DFT results

According to SevenNet-0 (machine-learned potential), PtPdAu2 [P2/m] ([001] axis strained by +1.5%, remaining dimensions unchanged) has an energy difference ΔE with respect to the unstrained lattice of 2.151 meV/atom and a σ_uniaxial (tensile > 0) of 2.692 GPa.
At the PET-OMAD-S (machine-learned potential) level, Sn6SSe2Te3 [C2/m] (-1% biaxial strain in the (001) plane) shows an energy difference ΔE with respect to the unstrained lattice of 0.875 meV/atom and an average in-plane stress (σ_xx + σ_yy)/2 (tensile > 0) of -0.481 GPa.
At the r2SCAN+D4 level, LaGaO3 [Imma] (+0.75% biaxial strain in the (010) plane) shows an energy difference ΔE with respect to the unstrained lattice of 1.374 meV/atom and an average in-plane stress (σ_xx + σ_yy)/2 (tensile > 0) of 2.479 GPa.
At the PET-OMAD-S (machine-learned potential) level, AgBiO3 [R-3] ((0001)-plane biaxial strain: -2.4%, cell clamped out of plane) shows an energy difference ΔE with respect to the unstrained lattice of 15.72 meV/atom and an average in-plane stress (σ_xx + σ_yy)/2 (tensile > 0) of -7.682 GPa.
At the WC level, InGaAl2Se6 [R3] (-1% uniaxial strain along [11-20]) shows an energy difference ΔE with respect to the unstrained lattice of 0.621 meV/atom and a σ_uniaxial (tensile > 0) of -0.897 GPa.
At the DFT-PBEsol level, C3Si2 [R3m] ((11-20)-plane biaxial strain: -3%) shows an energy difference ΔE with respect to the unstrained lattice of 32.56 meV/atom and an average in-plane stress (σ_xx + σ_yy)/2 (tensile > 0) of -18.47 GPa.
At the PET-OMAD-S (machine-learned potential) level, wurtzite GaN [P63mc] (+3% biaxial strain in the (0001) plane) shows an energy difference ΔE with respect to the unstrained lattice of 24.48 meV/atom and an average in-plane stress (σ_xx + σ_yy)/2 (tensile > 0) of 10.86 GPa.
According to Stillinger-Weber (force field), a two-dimensional crystal of W2S3Se (uniaxially strained by +1.5% along a shortest lattice vector) has an energy difference ΔE with respect to the unstrained lattice of 2.424 meV/atom and a uniaxial membrane stress (negative in compression) of 1.771 N/m.
At the rev-vdW-DF2 level, CdPSe3 [R-3] ((0001)-plane biaxial strain: -1%) shows an energy difference ΔE with respect to the unstrained lattice of 1.616 meV/atom and an average in-plane stress (σ_xx + σ_yy)/2 (tensile > 0) of -1.031 GPa.
According to CHGNet 0.3.0 (machine-learned potential), HfTiV2O8 [C222] ((010)-plane biaxial strain: -1.5%, cell clamped out of plane) has an energy difference ΔE with respect to the unstrained lattice of 7.940 meV/atom and an average in-plane stress (σ_xx + σ_yy)/2 (tensile > 0) of -7.432 GPa.
At the PET-OMat-S (machine-learned potential) level, MnFe6Co [P4/mmm] ((001)-plane biaxial strain: -1.5%, cell clamped out of plane) shows an energy difference ΔE with respect to the unstrained lattice of 5.909 meV/atom and an average in-plane stress (σ_xx + σ_yy)/2 (tensile > 0) of -5.660 GPa.
At the GFN1-xTB (tight binding) level, VTiCN [P4/mmm] ([001], [110] shear strain component = +1.2%) shows an energy difference ΔE with respect to the unstrained lattice of 0.483 meV/atom and a tangential stress of 1.429 GPa.
According to Stillinger-Weber (force field), Cd4S3Se [Pmm2] ((001)-plane biaxial strain: +0.8%) has an energy difference ΔE with respect to the unstrained lattice of 1.126 meV/atom and an average in-plane stress (σ_xx + σ_yy)/2 (tensile > 0) of 0.873 GPa.
According to rev-vdW-DF2, a two-dimensional crystal of Ge4SSeTe2 (strained +0.8% along both in-plane axes) has an energy difference ΔE with respect to the unstrained lattice of 0.900 meV/atom and an average in-plane stress σ_2D (+ tensile, − compressive) of 0.831 N/m.
At the rigid-ion Morse (force field) level, Sn2GeSiO8 [Pmmm] ([010], [100] shear strain component = +4.5%) shows an energy difference ΔE with respect to the unstrained lattice of 10.46 meV/atom and a tangential stress of 7.155 GPa.
According to DFT-PBE, BC2N [P2221] ((010)-plane biaxial strain: -0.8%) has an energy difference ΔE with respect to the unstrained lattice of 2.304 meV/atom and an average in-plane stress (σ_xx + σ_yy)/2 (tensile > 0) of -7.834 GPa.
At the DFT-PBEsol level, Hg2Mg3S4Se [R3m] ((0001)-plane biaxial strain: +2%) shows an energy difference ΔE with respect to the unstrained lattice of 5.053 meV/atom and an average in-plane stress (σ_xx + σ_yy)/2 (tensile > 0) of 1.677 GPa.
At the PET-OMat-S (machine-learned potential) level, Sr2CuO3 [Immm] ((001)-plane biaxial strain: -1.6%) shows an energy difference ΔE with respect to the unstrained lattice of 4.239 meV/atom and an average in-plane stress (σ_xx + σ_yy)/2 (tensile > 0) of -2.968 GPa.
At the rigid-ion Morse (force field) level, BaSrTi2O6 [P4/mmm] (+2.4% biaxial strain in the (100) plane, other dimensions held) shows an energy difference ΔE with respect to the unstrained lattice of 15.03 meV/atom and an average in-plane stress (σ_xx + σ_yy)/2 (tensile > 0) of 7.544 GPa.
According to DFT-PBE, a two-dimensional crystal of PtPdSe2S2 (uniaxially strained by +1% along a shortest lattice vector) has an energy difference ΔE with respect to the unstrained lattice of 0.709 meV/atom and a uniaxial membrane stress (negative in compression) of 0.525 N/m.
According to MACE-MPA-0 (machine-learned potential), Li2TaNbO6 [R-3] (under uniaxial strain of -1.5% in the [11-20] direction) has an energy difference ΔE with respect to the unstrained lattice of 1.718 meV/atom and a σ_uniaxial (tensile > 0) of -3.319 GPa.
According to revPBE+D3(BJ), 1T-SnSe2 [P-3m1] (-1.5% uniaxial strain along [1-100]) has an energy difference ΔE with respect to the unstrained lattice of 1.660 meV/atom and a σ_uniaxial (tensile > 0) of -1.433 GPa.
At the DFT (r2SCAN) level, YSc4InN6 [Cm] ([010], [001] shear strain component = +1.2%) shows an energy difference ΔE with respect to the unstrained lattice of 0.762 meV/atom and a tangential stress of 1.675 GPa.
According to PET-MAD-S 1.6 (machine-learned potential), Ag3Cu4Al3 [P3m1] ((0001)-plane biaxial strain: +1.5%) has an energy difference ΔE with respect to the unstrained lattice of 3.592 meV/atom and an average in-plane stress (σ_xx + σ_yy)/2 (tensile > 0) of 2.507 GPa.